First-principles data

| compound | symmetry | theory | result |
|---|---|---|---|
| (100) half-Heusler BiPdGd surface | - | r²SCAN | valence band maximum below the vacuum level 3.64 eV |
| Cu3SI | P21 | DD-r²SCANH with spin-orbit coupling | DD-r²SCANH E_g(min. direct) − E_g(fundamental) 0.00 eV |
| (12-32) Al3ReY2 surface | R-3m | r²SCAN+rVV10 | WF 3.72 eV |
| CuNaS2 | P21/c | r²SCAN+rVV10 | mean atomic volume 19.6 A^3/atom |